Formula  Space group  Method  Result  experimental value
gamma-lithium iron dioxide  -  r2SCAN  largest atomic moment 3.84 μB; magnetisation 0.00 T; lead of parallel spins over the best other order -234 meV per magnetic atom  ordered moment 4.5 μB (tetragonal, for Fe, 77 K)
GdIn3  Pm-3m  r2SCAN  largest atomic moment 7.22 μB; magnetisation 0.00 T  -